Simulation summary

Formula & Symmetry & Case & Theory & Remark & Result \\
\hline
wurtzite BeO & - & Pb dopant on a Be site & DD-RSH-CAM & not converged with the cell's size; spin-orbit coupling matters here, and is left out; the host's gap may be too wide & transition level above valence band (-2/-4) 10.12 eV; transition level below conduction band (-2/-4) 1.54 eV \\
Si adatom on free-standing monolayer black phosphorus & - & - & rev-vdW-DF2 & its spin or shape changed in this method; such values missed their lab check & transition level above valence band (+1/0) -0.20 eV; transition level below conduction band (+1/0) 0.98 eV; transition level relative to the vacuum level (+1/0) -5.36 eV \\
yttrium aluminum garnet (Y$_3$Al$_5$O$_{12}$) & - & Co dopant on an Y site & HSE & less sure for a partly filled d or f shell; the carriers may be the host's own; a charge may not be stable; the host's gap may be too narrow; this method missed its lab check & transition level above valence band (+2/+1) 0.41 eV; transition level below conduction band (+2/+1) 5.87 eV \\
diamond (C) & - & substitutional N atom adjacent to a substitutional Mg atom, most stable geometry for each charge state & DD-r2SCAN & - & transition level above valence band (+1/0) 1.44 eV; pressure coefficient of the transition level's height above the valence band (+1/0) 0 meV/GPa; pressure coefficient of the transition level's depth below the conduction band (+1/0) 5 meV/GPa \\
tetragonal InAlP$_2$ & P$\bar{4}$m2, No. 115 & Ir dopant on an Al site & G₀W₀@r2SCAN + r2SCAN relaxation energies & spin-orbit coupling matters here, and is left out; less sure for a partly filled d or f shell; a charge may not be stable; a lower state may be missing; not converged with the cell's size; not checked against measurements & transition level above valence band (+2/+1) 0.26 eV \\
4H-SiC & P6$_3$mc, No. 186 & interstitial H adjacent to an O dopant on a C site, at a hexagonal (h) C lattice site, total spin moment 0 μB in the +3 charge state and 1 μB in the +2 charge state & HSE & one charge is never the lowest (negative U); the pair isn't bound at some charges & transition level above valence band (+3/+2) 1.46 eV; transition level below conduction band (+3/+2) 1.68 eV \\
zinc-blende GaAs & F-43m & S on As's site next to interstitial H, net spin 0 μB at charge +2 and 1 μB at charge +1, in a metastable form at charge +2 & DD-r2SCAN & one charge is never the lowest (negative U); the pair isn't bound at some charges & transition level above valence band (+2/+1) 0.48 eV; transition level below conduction band (+2/+1) 0.87 eV \\
GaN & - & P dopant on a N site adjacent to a Mn dopant on a Ga site, most stable geometry for each charge state & DD-r2SCAN & not checked against measurements & transition level above valence band (+1/0) 1.30 eV; pressure coefficient of the transition level's height above the valence band (+1/0) 10 meV/GPa; pressure coefficient of the transition level's depth below the conduction band (+1/0) 27 meV/GPa \\
AlN & - & Sc dopant on an Al site adjacent to a S dopant on a N site, most stable geometry for each charge state & HSE & not checked against measurements & transition level above valence band (+1/0) 4.87 eV; pressure coefficient of the transition level's height above the valence band (+1/0) 7 meV/GPa; pressure coefficient of the transition level's depth below the conduction band (+1/0) 36 meV/GPa \\
monoclinic Ga$_2$O$_3$ & - & Fe dopant on a Ga site adjacent to a Ca dopant on a Ga site, most stable geometry for each charge state & r²SCAN & not checked against measurements & transition level above valence band (0/-1) 1.11 eV; pressure coefficient of the transition level's height above the valence band (0/-1) 22 meV/GPa; pressure coefficient of the transition level's depth below the conduction band (0/-1) 23 meV/GPa \\
Si & - & substitutional Zn atom adjacent to a substitutional Zn atom, most stable geometry for each charge state & HSE & the spin is unsure & transition level above valence band (0/-1) 0.33 eV; pressure coefficient of the transition level's height above the valence band (0/-1) 1 meV/GPa; pressure coefficient of the transition level's depth below the conduction band (0/-1) -19 meV/GPa \\
low quartz (SiO$_2$) & - & Ga dopant on a Si site adjacent to an As dopant on a Si site, most stable geometry for each charge state & DD-r2SCAN & not checked against measurements & transition level above valence band (+1/0) 2.25 eV; pressure coefficient of the transition level's height above the valence band (+1/0) 18 meV/GPa; pressure coefficient of the transition level's depth below the conduction band (+1/0) 111 meV/GPa \\
hexagonal La$_2$O$_3$ & - & O self-interstitial adjacent to an Y dopant on a La site, most stable geometry for each charge state & HSE & not checked against measurements & transition level above valence band (0/-2) 2.32 eV; pressure coefficient of the transition level's height above the valence band (0/-2) 35 meV/GPa; pressure coefficient of the transition level's depth below the conduction band (0/-2) -30 meV/GPa \\
vacancy of Mo beside O on Te's site in free-standing monolayer 2H-MoTe2 & - & - & r2SCAN+rVV10 & such values missed their lab check & transition level above valence band (+1/0) 0.00 eV; transition level below conduction band (+1/0) 1.17 eV; transition level relative to the vacuum level (+1/0) -5.08 eV; transition level above valence band (0/-1) 0.66 eV; transition level below conduction band (0/-1) 0.51 eV; transition level relative to the vacuum level (0/-1) -4.41 eV \\
α-GeSe & - & N dopant on a Se site & DD-RSH-CAM & not converged with the cell's size; a charge may not be stable; this method missed its lab check & transition level above valence band (+1/0) 0.10 eV; transition level above valence band (0/-1) 0.22 eV \\
tetragonal HfSiO$_4$ & I4$_1$/amd, No. 141 & vanadium dopant on a Hf site, spin magnetic moments of 1 and 2 μB in charge states 0 and -1, respectively & HISS & this method missed its lab check & transition level above valence band (0/-1) 2.62 eV; transition level below conduction band (0/-1) 5.59 eV \\